Computed values

RhCl(CO)₂* → RhCl(CO)* + CO* on Rh(211) with 7.5 CO/nm² preadsorbed, 1.07 nm² cell by rev-vdW-DF2 (remark: the saddle has no imaginary mode on a rigid slab; the saddle is mainly another motion than the bond's breaking) → d(Rh–C) at the transition state for the bond being cleaved 2.86 angstrom, Bader charge on the adsorbate in the transition state (net) -0.24 e, ZPE correction to Ea,fwd 0.00 eV